We ran r2SCAN+rVV10 on Sn2TeSe (space group R3m) and found that its energy of formation is -0.35 eV per atom.
We ran r2SCAN+rVV10 on Ga3AsS3 (space group #36) and found that its energy of formation is -0.69 eV per atom.
We ran r2SCAN on Ti14Ge3N12 (space group P-6m2) and found that its energy of formation is -1.68 eV per atom.
We ran r2SCAN+rVV10 on GeNb4S8 (space group #194) and found that its energy of formation is -1.16 eV per atom.
When NaSc2Ti4Nb4N11 (space group P-3m1) is calculated with r2SCAN, the energy of formation is -1.65 eV per atom.
We ran r2SCAN+rVV10 on PtSn2Se2 (space group Pca21) and found that its energy of formation is -0.52 eV per atom.
When ZnBa3O (space group #63) is calculated with r2SCAN, the energy of formation is -1.08 eV per atom.
When In7AgY8O24 (space group #2) is calculated with r2SCANh, the energy of formation is -2.70 eV per atom.